Formula & Case & Theory & Remark & O 1s binding energy relative to the average for oxygen in the defect-free film [eV] \\
\hline
underdense amorphous InGaZnO$_4$ of density 5.53 g/cm³ & O atom (neighbours Zn at 1.88 Å (which has 3 O), Zn at 1.93 Å (4 O), In at 2.01 Å (4 O); 3.39 Å from the defect) at an O vacancy (charge +2; the missing O was bonded to 2 In and 1 Zn; nearest metals Zn at 2.8 Å, In at 2.9 Å, Zn at 3.2 Å, In at 3.3 Å and Ga at 3.6 Å) & HSE06 ΔSCF on r2SCAN geometries & not checked against measurements; a learned potential made the glass; without the cell's charged background, about 0.2 eV higher per unit of positive charge & -0.08 \\